Simulation summary

Ti4TaC5 in I4/m, at 15 GPa
functional: HSEsol+SOC
N(E) within ~0.2 eV of E$_{F}$: 0.152 states/eV per atom

Sn$_{2}$VSe$_{4}$Te$_{2}$ in P3m1, trigonal
functional: rev-vdW-DF2
remark: doubtful: it relaxed to a cell whose proportions differ from the given one's by over 8%
N(E) within ~0.2 eV of E$_{F}$: 0.486 states/eV per atom

MnRh2In in P4/mmm, -1% biaxial strain in the (001) plane
functional: AM05
N(E) within ~0.2 eV of E$_{F}$: 0.678 states/eV per atom
average band velocity magnitude at E$_{F}$: 2.469 10⁵ m/s
spin polarisation of the electronic states near the Fermi level: 69.61 %
largest on-site spin moment: 3.590 μB

SbGa$_{3}$P$_{4}$ in P3m1, trigonal
functional: r²SCAN
N(E) within ~0.2 eV of E$_{F}$: 0.280 states/eV per atom

Au5In in P2/m
functional: WC
N(E) within ~0.2 eV of E$_{F}$: 0.299 states/eV per atom

Cs2Lu2Bi2S in I4/mmm, +2.4% uniaxial strain along [100], other dimensions held
functional: r²SCAN
N(E) within ~0.2 eV of E$_{F}$: 0.243 states/eV per atom
strain energy: 4.979 meV per atom
uniaxial stress σ (positive in tension): 1.868 GPa

Mo$_{2}$ZrS$_{4}$Te$_{2}$ in P-3m1, trigonal
functional: LDA
N(E) within ~0.2 eV of E$_{F}$: 0.247 states/eV per atom

ordered Hg$_{0.8}$Cd$_{0.2}$S$_{0.6}$Se$_{0.4}$ in R3m, rhombohedral
functional: TASK
N(E) within ~0.2 eV of E$_{F}$: 0.362 states/eV per atom

Fe2Ga2Te5 in P-3m1
functional: r2SCAN+rVV10
remark: not the ground state
N(E) within ~0.2 eV of E$_{F}$: 0.675 states/eV per atom
spin polarisation of the electronic states near the Fermi level: -63.20 %
largest on-site spin moment: 3.353 μB

Fe6GaGe in P-6m2, -1% biaxial strain in the (0001) plane
functional: WC
N(E) within ~0.2 eV of E$_{F}$: 0.636 states/eV per atom
spin polarisation of the electronic states near the Fermi level: -20.39 %
largest on-site spin moment: 2.199 μB

Cd$_{2}$Zn$_{3}$Ga$_{3}$ in R32, rhombohedral, +3% biaxial strain in the (0001) plane
functional: r2SCAN+D3(BJ)
remark: doubtful
N(E) within ~0.2 eV of E$_{F}$: 0.346 states/eV per atom

La$_{4}$Ag$_{2}$PbGa in R-3m, rhombohedral, +3.6% uniaxial strain along [11-20], other dimensions held
functional: PBEsol
N(E) within ~0.2 eV of E$_{F}$: 0.983 states/eV per atom
strain energy: 7.839 meV per atom
uniaxial stress σ (positive in tension): 2.495 GPa

AgNiIn$_{2}$ in P3m1, trigonal
functional: rSCAN
remark: doubtful: the k-mesh, or the interpolation on it, may be too coarse
N(E) within ~0.2 eV of E$_{F}$: 0.491 states/eV per atom
average band velocity magnitude at E$_{F}$: 6.038 10⁵ m/s

Ta$_{5}$Pt in C2/m, monoclinic
functional: r²SCAN
N(E) within ~0.2 eV of E$_{F}$: 0.608 states/eV per atom

SrCoHgGa2 in P4/mmm
functional: rSCAN
N(E) within ~0.2 eV of E$_{F}$: 0.586 states/eV per atom

ScSiO in C2/m, monoclinic, on the lattice of LaSiO
functional: PBEsol
N(E) within ~0.2 eV of E$_{F}$: 0.288 states/eV per atom

RhFe$_{7}$ in Fm-3m, cubic, on the lattice of RhNi7
functional: r²SCAN
N(E) within ~0.2 eV of E$_{F}$: 0.800 states/eV per atom
spin polarisation of the electronic states near the Fermi level: -65.39 %
largest on-site spin moment: 2.849 μB

ZrNbSi2As2 in P4mm
functional: PBEsol
N(E) within ~0.2 eV of E$_{F}$: 0.256 states/eV per atom
Hill shear modulus: 99.73 GPa
aggregate Young's modulus Y (VRH): 244.5 GPa
elastic modulus C$_{11}$: 260.4 GPa
elastic modulus C$_{12}$: 88.40 GPa
elastic modulus C$_{13}$: 85.41 GPa

L21 MnCo$_{2}$Al, +1.5% biaxial strain in the (001) plane, other dimensions held
functional: PBEsol
N(E) within ~0.2 eV of E$_{F}$: 0.566 states/eV per atom
average band velocity magnitude at E$_{F}$: 1.515 10⁵ m/s
spin polarisation of the electronic states near the Fermi level: 77.32 %
largest on-site spin moment: 2.652 μB
magnetocrystalline anisotropy energy (MAE, easy axis positive): -0.014 meV per atom
K$_{MCA}$ (> 0 for an easy axis): -0.193 MJ/m³

Ta$_{3}$Pd$_{2}$ in I4/mmm, tetragonal, +3% biaxial strain in the (100) plane
functional: LAK
N(E) within ~0.2 eV of E$_{F}$: 0.646 states/eV per atom

SrCuSn in P6$_{3}$/mmc, hexagonal
functional: r2SCAN+SOC
N(E) within ~0.2 eV of E$_{F}$: 0.812 states/eV per atom

PtP in R-3m
functional: r2SCAN+rVV10
N(E) within ~0.2 eV of E$_{F}$: 0.493 states/eV per atom
average band velocity magnitude at E$_{F}$: 6.535 10⁵ m/s

L12 TiRh$_{3}$, +3.6% biaxial strain in the (110) plane
functional: PBEsol
remark: doubtful: the k-mesh, or the interpolation on it, may be too coarse
N(E) within ~0.2 eV of E$_{F}$: 1.024 states/eV per atom

Ir$_{3}$Si in I4/mcm, tetragonal, -2% biaxial strain in the (110) plane
functional: PBEsol
remark: doubtful: the average over energy may be far from the value at the Fermi level itself, and can even change the other way
N(E) within ~0.2 eV of E$_{F}$: 0.572 states/eV per atom

HfTiW2C3 in Cm
functional: mBEEF
N(E) within ~0.2 eV of E$_{F}$: 0.357 states/eV per atom

Pt$_{2}$CoAl$_{2}$ in I4/mmm, tetragonal
functional: PBEsol
N(E) within ~0.2 eV of E$_{F}$: 0.868 states/eV per atom
spin polarisation of the electronic states near the Fermi level: -68.91 %
largest on-site spin moment: 1.614 μB

ordered MnSn$_{0.5}$Ge$_{0.5}$ in I4mm, tetragonal, +2% biaxial strain in the (001) plane
functional: rev-vdW-DF2
N(E) within ~0.2 eV of E$_{F}$: 0.805 states/eV per atom
average band velocity magnitude at E$_{F}$: 1.329 10⁵ m/s

Mg$_{3}$TaAu$_{4}$ in P4/mmm, tetragonal
functional: OFR2
N(E) within ~0.2 eV of E$_{F}$: 0.379 states/eV per atom

CoIr$_{3}$Ge$_{2}$ in P-6m2, hexagonal, at 4 GPa
functional: r²SCAN
N(E) within ~0.2 eV of E$_{F}$: 0.572 states/eV per atom

Ti$_{2}$ScN in R-3m, rhombohedral
functional: r²SCAN
N(E) within ~0.2 eV of E$_{F}$: 1.043 states/eV per atom
average band velocity magnitude at E$_{F}$: 2.018 10⁵ m/s
Hill shear modulus: 61.16 GPa
aggregate Young's modulus Y (VRH): 157.6 GPa
elastic modulus C$_{11}$: 272.0 GPa
elastic modulus C$_{12}$: 60.21 GPa

Ru7In3 in C2/m
functional: r²SCAN
N(E) within ~0.2 eV of E$_{F}$: 0.923 states/eV per atom

BSe in Fm-3m, cubic
functional: HSE06
N(E) within ~0.2 eV of E$_{F}$: 0.221 states/eV per atom
average band velocity magnitude at E$_{F}$: 17.08 10⁵ m/s